DFT results

Task: estimate the HSE06 hybrid DFT result for TaRu3AlZn in I4/mmm.
Answer: polycrystalline transverse sound velocity 3.216 km/s and Θ_D (elastic) 441.4 K

Q: What does PET-MAD-S 1.6 (machine-learned potential) give for monoclinic Ta₅W in #12?
A: The cell volume per atom is 17.7 A^3/atom.